At the DFT (PBEsol) level, SnGe in Pmma (under 6 GPa) shows a cell parameter a of 4.157 Å, a b of 4.195 Å, a c-axis length of 5.965 Å, a ρ_calc of 6.108 g/cm³, a mean NN distance of 2.506 Å and a shortest Sn nearest-neighbor distance of 2.566 Å.